According to HSE06 on r²SCAN geometries, an In atom (bonded to 5 O; to 6 O without the defect; 2.50 Å from the defect) at an O vacancy (charge +2; the missing O was bonded to 3 In; nearest metals In at 2.3 Å, In at 2.5 Å, In at 2.7 Å, In at 3.2 Å and Ga at 3.5 Å) in a-InGaZnO₄ (cooling rate 270 K/ps) (remark: such values missed their lab check, which had only other elements; a learned potential made the glass) has a ¹¹⁵In NQCC (C_Q) of -271 MHz.